First-principles data

initially adsorbate-free Mo(110) slab with N added at an areal density of 4.8 nm⁻², recoil ejection of Mo from the surface, outward normal kick of 10.45 eV, Mo site with 10 Mo-Mo and 2 Mo-N bonds to the surface, 0.94 Å down from the uppermost atom, 0.84 nm² surface cell at 0 K, one trajectory / r²SCAN molecular dynamics / atomic-sphere magnetic moment of the Mo at t = 13.08 fs 0.00 μB / atomic-sphere magnetic moment of the Mo at t = 23.96 fs 1.84 μB / atomic-sphere magnetic moment of the Mo at t = 37.92 fs 3.08 μB / atomic-sphere magnetic moment of the Mo at t = 50.6 fs 3.68 μB / atomic-sphere magnetic moment of the Mo at t = 67.28 fs 4.04 μB / atomic-sphere magnetic moment of the Mo at t = 86.92 fs 4.17 μB